1. MoBr₄ on the Si-terminated tetragonal MoSi₂(112) surface at an initial Cl coverage of 8.1 atoms/nm², A = 1.24 nm²: optB88-vdW//rev-vdW-DF2 (remark: the layer has a lower arrangement that the search missed; may include a further rebuilding of the surface; a rough estimate, and no saddle) penetration energy of the molecule through the preadsorbed layer vs. gas phase 0.40 eV
2. an O vacancy with 2 N in place of 2 O beside it near the interface of Al2O3 on Al0.25Ga0.75N(0001), 0.8 Å into the amorphous Al2O3 from interface 1, the Ga face, (0001), of Al0.25Ga0.75N against Al2O3: HSE06 (remark: one site in one model; this method missed its lab check) 69Ga isotropic hyperfine interaction at the main spin-bearing atom, charge state -1 2751.2 MHz